Calculated properties

| formula | case | theory | remark | bond dissociation energy at 0 K [eV] |
|---|---|---|---|---|
| gas-phase dissociation BH2(iPr) → BH(iPr) + H | - | PBE0-D3(BJ)//ωB97X-D3(BJ) | not checked against measurements | 4.26 |
| gas-phase dissociation PhCOOH → C7H5O (SMILES O=[C]c1ccccc1) + OH | parent molecule: benzoic acid | CCSD(T)//ωB97X-D3(BJ) | not checked against measurements | 4.65 |
| gas-phase dissociation ZrCpCl3 → ZrCl3 + Cp | - | B2GP-PLYP-D3(BJ)//ωB97X-D3(BJ) | not checked against measurements | 4.44 |
| GaH(NH3) + H channel of gas-phase GaH2(NH3) dissociation | - | PBE0-D3(BJ)//ωB97X-D3(BJ) | not checked against measurements | 1.96 |
| gas-phase dissociation MoO2(OiPr) → MoO2 + OiPr | - | r²SCAN-D4//ωB97X-D3(BJ) | not checked against measurements | 4.49 |
| the gas-phase dissociation C2F5CH=CH2 → CH2CHCF2 + CF3 | parent molecule: 3,3,4,4,4-pentafluoro-1-butene | ωB97M-V//ωB97X-D3(BJ) | not checked against measurements | 3.60 |
| the gas-phase dissociation MoOBr3 → MoBr3 + O | - | ωB97M-V//ωB97X-D3(BJ) | not checked against measurements; unsure, as CCSD(T) disagrees | 5.85 |
| gas-phase dissociation MgCl(OEt) → MgCl + OEt | - | B2GP-PLYP-D3(BJ)//ωB97X-D3(BJ) | not checked against measurements; a structure keeps a stray imaginary mode | 4.02 |